Calculated properties

r2SCAN run on amorphous In-Ga-O with In:Ga = 3:1, O atom (bonded to 3 In and 1 Ga; 2.26 Å from the defect) at interstitial H (charge -1; as a hydroxyl; nearest metals In at 2.4 Å, Ga at 2.6 Å, In at 2.6 Å, In at 2.7 Å and In at 2.8 Å) (remark: such values missed their lab check; a learned potential made the glass; it may ionize in a larger cell; metals trap two of the electrons, and in HSE06 such forms are almost never as stable as charge +1) finished: ¹⁷O quadrupolar coupling constant C_Q = -1.45 MHz, quadrupolar asymmetry parameter η_Q = 0.81
optB86b-vdW on r2SCAN geometries run on RuSi in Pm-3m, neutral Ru vacancy (remark: not checked against measurements) finished: E_form vs. elemental bulk Ru = 1.89 eV
DD-r2SCAN run on zinc-blende GaAs in F-43m, interstitial Ru, net spin 1 μB at charge +1 and 2 μB at charge 0 (remark: such values missed their lab check) finished: Franck–Condon shift d_FC in charge state +1, from the geometry of charge state 0 = 0.17 eV, electron–phonon coupling strength (Huang–Rhys factor) in charge state +1, from the geometry of charge state 0 = 13, effective vibrational energy ħΩ of the charge +1 state along the +1/0 configuration coordinate = 13 meV, Franck–Condon shift d_FC in charge state 0, from the geometry of charge state +1 = 0.17 eV, electron–phonon coupling strength (Huang–Rhys factor) in charge state 0, from the geometry of charge state +1 = 13, effective vibrational energy ħΩ of the charge 0 state along the +1/0 configuration coordinate = 12 meV
HSE06 on r2SCAN geometries run on amorphous InGaZnO_x (In/Ga/Zn molar ratio 1/4/1), O atom (bonded to 2 Ga and 1 Zn; 3.24 Å from the defect) at an O vacancy holding one H (charge -1; as H on metal; the missing O was bonded to 3 Ga; nearest metals Ga at 1.6 Å, Ga at 1.7 Å, Ga at 2.1 Å, Ga at 3.4 Å and Ga at 3.5 Å) (remark: such values missed their lab check; a learned potential made the glass; metals trap two of the electrons, and in HSE06 such forms are almost never as stable as charge +1; the sign means little, as η is near 1) finished: ¹⁷O quadrupolar coupling constant C_Q = 5.47 MHz
r2SCAN+rVV10 run on (2×1)-reconstructed Ge(100) surface with one Ge–OH and one Ge–H per dimer, all Ge–OH on the same side of the row, F atom (in F5W; bonded to W; accepting an H bond from O; one of 4 alike) of the adsorbed product of the step O-H* + WF6 → O-WF5* + HF, areal coverage of 0.78 per square nanometer (remark: the product may have lower forms) finished: bond length d(F-W) = 1.88 Å, r(H···A) as hydrogen-bond acceptor from O–H = 1.96 Å, vertical distance above the highest heavy atom of the adsorbate-free surface = 1.6 Å
r2SCAN+rVV10 run on (001)-oriented polar orthorhombic Hf0.5Zr0.5O2 film (space group Pca2_1) between two short-circuited RuAl(110) electrodes, 8 cation planes thick, ordered alloy, CsCl-type RuAl strained to fit the film, abrupt single-domain model, polarization counted from cubic fluorite, with 1/2 O removed and 1/2 F added for each outermost cation at its top interface, polarized toward the top interface, planes counted from the interface that the polarization points away from (remark: not checked against measurements) finished: mean net Bader charge on the cations of cation layer 7 = 2.67 e, mean net Bader charge on the cations of cation layer 8 = 2.32 e
transition-state theory on ωB97M-V//r2SCAN+rVV10 run on hydroxylated (0001) surface of wurtzite-type ZnO, bearing 5.6 bridging OH groups per square nanometre, reaction O-In(acac)2* + H2O → O-In(OH)(acac)* + Hacac (co-reactant's ligand exchange; following O-H* + In(acac)3 → O-In(acac)2* + Hacac; the grafted In is bonded to one O and one OH of the surface), surface cell area 1.08 nm² (remark: r2SCAN+rVV10 missed its lab check on barriers; a lower path may exist; the polar slab has an unscreened field; the products lie above the transition state) finished: log10[k(400 °C)/s⁻¹], starting from an intermediate = 6.0
HSE06 run on SiO2 on (110) silicon, added F atom (bonded to 1 Si at 1.59 Å; 2.0 Å into the amorphous SiO2 from the interface) at a Si dangling bond (backed by two O and one Si) with added F (charge 0; 1.7 Å into the amorphous SiO2 from the interface) in a stack (remark: one small model of the interface) finished: ground-state intrinsic atomic orbital (IAO) charge on the fluorine atom = -0.54 e
LAK ΔSCF on r2SCAN geometries run on amorphous In-Ga-O with In:Ga = 1:5, O atom (neighbours Ga at 1.89 Å (which has 5 O), Ga at 1.91 Å (4 O), In at 2.20 Å (5 O); 2.2 Å from the defect) at an O vacancy holding one H (charge +1; as H on metal; the missing O was bonded to 3 Ga; nearest metals Ga at 1.9 Å, Ga at 2.1 Å, Ga at 2.4 Å, Ga at 3.4 Å and Ga at 3.6 Å) (remark: not checked against measurements; a learned potential made the glass; includes a lasting rearrangement of the glass; without the cell's charged background, about 0.2 eV higher per unit of positive charge) finished: O 1s core-level shift (CLS) from the mean O binding energy in the pristine film = 0.21 eV
r2SCAN run on one oxygen atom introduced into the amorphous Ti38B25N37 structure, mean of the supercells, without zero-point correction (remark: not checked against measurements; a cell of the glass isn't fully settled; the settled glass's own saddles weren't calculated, which makes the barrier unsure; a most stable site has a host atom moved to another place, and a lower one may have been missed; a site's energy may be too low, if the glass itself settled; for H in metallic glasses such barriers are mostly above the measured ones; a learned potential made the glass) finished: diffusion energy barrier = 3.36 eV
r2SCAN molecular dynamics run on rearranged form of amorphous Al2O3 with F, recoil ejection of AlF from the surface, kick along the outward normal to the group AlF as a whole with ligands that it shared with its neighbours, which has 4 Al-O, 1 Al-F and 1 F-Al bonds to the surface and whose Al lies 2.99 Å below the highest atom, 1.11 nm² cell at 0 K, one trajectory after a recoil of 21.05 eV, the departing fragment being the kicked atoms with any ligands that hung on them, less any that have broken away (remark: a learned potential made the glass) finished: height gained by the departing fragment at t = 55.93 fs = 3.50 Å, height gained by the departing fragment at t = 77.75 fs = 4.02 Å, height gained by the departing fragment at t = 95.45 fs = 4.51 Å, height gained by the departing fragment at t = 113.92 fs = 5.00 Å
DD-PBE0 on HSE06 geometries run on alpha-quartz silicon dioxide, Hf_{Si}–S_{O} center, charge +3, spin 1/2, about C1 symmetry, nucleus: Hf with 6 O at 1.89 to 2.56 Å, part of the defect, 3.84 Å from the atom with the most spin finished: net spin within the atom's Voronoi cell = 0.002 electrons
HISS run on O vacancy with 2 N replacing 2 neighboring O near the a-SiO2/a-InGaZnO4 interface (model 2), z = 2.3 Å into amorphous InGaZnO4, with z = 0 at interface 1 (remark: one site in one model; one charge is only metastable; the glass itself may hold the carrier; involves a charge at which two N have bonded as N2 or its anion; the defect moves or rebonds away from this site; a nearby site is lower; a lower state of another sort isn't counted; includes a wider rearrangement of the stack; an unsure charge correction; its depth differs with its charge; the same calculation in HSE06 missed its lab check) finished: E_t − E_v (+5/+4), a-InGaZnO4 = 4.37 eV
r2SCAN+rVV10 run on Zn-substituted polar orthorhombic Hf0.5Zr0.5O2 with Zn on 3.12% of cation sites and 1.56% of the O sites vacant to compensate it, (111) film with ε_xx = ε_yy = -2% in the film plane, one Zr16Hf15ZnO63 SQS supercell, homogeneous reversal, former spacer layers carrying the polarization afterwards and former polar layers acting as spacers (remark: this method missed its lab check; real films switch at far lower fields) finished: intrinsic coercive field from the maximum slope of the switching path, forward = 9.7 MV/cm, E_c (intrinsic, max. path slope, backward) = 6.2 MV/cm
r2SCAN ΔSCF on r2SCAN+rVV10 geometries run on amorphous InGaZnO4 with 6.9 OH per nm², N atom (bonded to 2 C and Si) of intact adsorbed SiH2(NEt2)2, coverage 0.43 per nm² (remark: its lab check passed, but had no case like this; one small patch, and a learned potential made the glass; the surface is metastable, as it has a lower form; at best metastable, as a reacted form is lower; a bond of the surface opens) finished: N 1s binding energy (referenced to the vacuum level of the adsorbate-free surface, calibrated to one measured line) = 402.48 eV
binary-encounter-Bethe (BEB) theory on G0W0 levels//ωB97X-D3(BJ) run on gaseous In(NCO)3, name: tris(isocyanato)indium (remark: not checked against measurements) finished: electron-impact ionisation rate coefficient for Maxwellian electrons at kT = 2 eV = 1.9e-16 m³/s, electron-impact ionisation rate coefficient for Maxwellian electrons at kT = 3 eV = 1.9e-15 m³/s, electron-impact ionisation rate coefficient for Maxwellian electrons at kT = 5 eV = 1.5e-14 m³/s, electron-impact ionisation rate coefficient for Maxwellian electrons at kT = 10 eV = 9.3e-14 m³/s
PBEsol run on Mo substituting for Al at the Σ5 (310)[001] symmetric tilt grain boundary in θ-CuAl2, 1.1 solute atoms/nm² (remark: not checked against measurements; may include another fault beside the boundary) finished: segregation energy at the most favorable site relative to the corresponding bulk CuAl2 site, negative if segregating = -0.53 eV
RPBE on r2SCAN geometries run on Ni2Si in Pnma, Mn migration by the interstitial mechanism, axes b < a < c (remark: not checked against measurements) finished: diffusion barrier along [010] = 0.80 eV, 3D migration barrier = 0.91 eV, solution energy at the highest saddle point, relative to bulk Mn = 3.92 eV
PBEsol on r2SCAN+rVV10 geometries run on slab model of the orthorhombic Pca21 Hf0.5Zr0.5O2 (001) surface (free-standing, 8 cation layers), polar axis: c, cation order: alternating Hf/Zr planes, H2O uptake per face: 2 per 26 Å² cell, face labels: by as-cut polarization (remark: the same calculation in r2SCAN+rVV10 missed its lab check; the film left that phase as it relaxed, and what it became depends on the search; rough, as the bare film leaves this phase) finished: adsorption energy per H2O relative to the bare film (negative if favorable) = -1.366 eV
r2SCAN with HSE06 band edges run on zinc-blende GaP in F-43m, Er on Ga's site finished: only stable charge state = 0.00 e
CCSD(T)//ωB97X-D3(BJ) run on the gas-phase ion-pair formation e⁻ + RuCp2 → RuCp⁺ + Cp⁻ + e⁻ (remark: not checked against measurements) finished: thermodynamic energy threshold E_thr at 0 K = 10.11 eV
ωB97X-D3(BJ) run on gas-phase ligand-exchange reaction WOF4 + TiCl4 → WOClF3 + TiCl3F finished: r_W–Cl (new bond in product 1) = 2.27 Å, W-Cl Mayer BO (bond formed, product 1) = 1.13, Hirshfeld partial charge on the W atom of the first product = 0.92 e, Ti-F distance (new bond, second product) = 1.73 Å, Mayer bond order of the new Ti-F bond in the second product = 1.03, Hirshfeld (stockholder) charge on the second product's Ti atom = 0.52 e
r2SCAN+rVV10 run on β-Si3N4(0001) (NH2: 6.0 nm⁻², NH: 6.0 nm⁻²), band of the N-H stretch of hydrogen-bonded NH2 bonded to Hf and Si (one mode per cell) at the reacting site before the step N-H* + N-HfCl3* → (N)2HfCl2* + HCl (earlier: HfCl4 binds at N-H and loses Cl as HCl), 1.5 nm² supercell (remark: such values missed their lab check in r2SCAN+rVV10) finished: harmonic vibrational wavenumber ν̃ = 3320 cm⁻¹, harmonic band position after H → D exchange = 2412 cm⁻¹
DD-PBE0 on HSE06 geometries run on β-Ga2O3 in C2/m, S on O's site next to a vacancy of Ga, charge 0, spin 1/2, on the Ga site with 4 O at a mean 1.84 Å and the O site with 3 Ga at a mean 1.87 Å, about C1 symmetry, nucleus: Ga with 3 O at 1.83 to 1.87 Å and 1 S at 2.30 Å, 2.3 Å from the atom with the most spin (remark: a lower, rearranged state exists; the isotropic part lacks core polarization) finished: A_iso(⁶⁹Ga) = -69.8 MHz, axial hyperfine coupling constant b of ⁶⁹Ga (with A∥ = a + 2b) = 3.07 MHz